Compound & Symmetry & Case & Functional & Remark & Result \\
\hline
RbMgBiCl$_6$ & P312 & under 3 GPa pressure & DD-RSH-CAM & - & theoretical bandgap energy 6.27 eV \\
LaMg$_2$Si$_2$ & P-3m1 & - & hybrid DFT (HSE06) & doubtful: it includes the strain energy of another functional's geometry & formation energy per atom -0.35 eV/atom \\
KIrTe$_2$ & P-3m1 & - & SevenNet-0 (machine-learned potential) & without LO-TO splitting & maximum zone-center phonon frequency (no LO-TO splitting) 137 1/cm \\
MoSn3S4Se4 & Pm & - & r2SCAN+rVV10 & - & formation energy per atom -0.48 eV/atom \\
Ca2SnZnO4 & P2/m & at 16 GPa & DFT (r2SCAN) & - & median photon energy of the optical transitions 6.257 eV \\
PdPbF$_6$ & R-3m & - & PET-MAD-S 1.6 (machine-learned potential) & without LO-TO splitting & maximum zone-center phonon frequency (no LO-TO splitting) 558 1/cm \\
NbWPtCu & Pmm2 & - & WC & - & density of electronic states g(E) within roughly 0.2 eV on either side of the Fermi level 0.710 states/eV per atom; mean Fermi speed 3.794 10⁵ m/s \\
Mg$_2$ZnSb$_2$ & P3m1 & - & optB88-vdW & - & atomic volume 25.3 Å^3/atom \\
Mn$_2$CoAuSb$_2$ & P-4m2 & - & MACE-MPA-0 (machine-learned potential) & - & formation energy per atom -0.08 eV/atom \\
Ga3AsTe3 & R3m & - & DFT (LDA) & - & density of electronic states g(E) within roughly 0.2 eV on either side of the Fermi level 0.271 states/eV per atom \\
AuPd$_2$CuSn$_2$ & P3m1 & uniaxial strain ε = -0.5% along [1-100] & GAM & - & theoretical bandgap energy 0.00 eV \\
Bi$_4$As$_4$Se$_8$TeS$_3$ & Pm & - & HSE06+D3(BJ) & - & theoretical bandgap energy 0.60 eV \\